First-principles data

## Zr3RhNi2Ga3 (space group P-62m)
HSE06 results
remark: doubtful: it includes the strain energy of another functional's geometry
energy of formation: -0.80 eV per atom

## CoNi$_3$Cu$_2$Al$_6$ (space group P4mm, tetragonal)
r2SCAN+rVV10 results
remark: doubtful: it includes the strain energy of another functional's geometry
energy of formation: -0.50 eV per atom

## ordered ZrS$_{1.25}$Se$_{0.25}$Te$_{0.5}$ (space group Pm, monoclinic)
mBEEF results
remark: doubtful: it includes the strain energy of another functional's geometry
energy of formation: -1.50 eV per atom

## ScHfIrCu (space group F$\bar{4}$3m, cubic)
HSE06 results
remark: doubtful: it includes the strain energy of another functional's geometry
energy of formation: -0.73 eV per atom

## Mo$_3$PtSeS$_3$Te$_4$ (space group R3m, rhombohedral)
PET-MAD-S 1.6 (machine-learned potential) results
energy of formation: -0.55 eV per atom

## ordered Al$_{0.125}$In$_{0.625}$Ga$_{0.25}$Te$_{0.5}$Se$_{0.5}$ (space group Pm, monoclinic)
r2SCAN+D4 results
remark: doubtful: it includes the strain energy of another functional's geometry
energy of formation: -0.52 eV per atom

## Hf$_5$ZrC$_3$N$_3$ (space group Amm2, orthorhombic)
HSE06 results
energy of formation: -1.49 eV per atom

## SrTaNO$_2$ (space group I4cm, tetragonal)
HSE06 results
energy of formation: -2.50 eV per atom

## PbCdSnS3 (space group P3m1)
PBEsol results
energy of formation: -0.52 eV per atom

## Ni$_3$C (space group R$\bar{3}$c, rhombohedral)
PBEsol results
energy of formation: 0.01 eV per atom
experiment: Ni3C (hexagonal, R-3c): formation enthalpy = 36 kJ/mol (298 K)

## FePt$_2$Zn (space group P4/mmm, tetragonal)
r²SCAN results
energy of formation: -0.48 eV per atom

## YGa$_5$Al (space group P4/mmm, tetragonal)
LDA results
remark: doubtful: it includes the strain energy of another functional's geometry
energy of formation: -0.27 eV per atom

## Mg$_3$AuZn$_8$ (space group R3m, rhombohedral)
AM05 results
remark: doubtful: it includes the strain energy of another functional's geometry
energy of formation: -0.14 eV per atom

## Sc$_2$Pd$_3$Al (space group P$\bar{3}$m1, trigonal)
PBEsol results
energy of formation: -0.92 eV per atom

## Ba$_2$IrPdIn$_4$ (space group Amm2, orthorhombic)
r2SCAN+SOC results
remark: doubtful: it includes the strain energy of another functional's geometry
energy of formation: -0.59 eV per atom

## ordered ZrS$_{0.5}$Se$_{0.5}$Te (space group Pm, monoclinic), 2D form, 1 layer
r2SCAN+rVV10+SOC results
remark: doubtful: it includes the strain energy of another functional's geometry
energy of formation: -1.30 eV per atom